Calculated properties

Within PET-OMat-S (machine-learned potential), NaAg₃Li₂Sb₂ in No. 156 (remark: doubtful: the cell and its end members may not have kept one structure) is found to have an energy of mixing from Na2LiSb and Ag2LiSb in the P63/mmc structure of -1.106 meV/atom.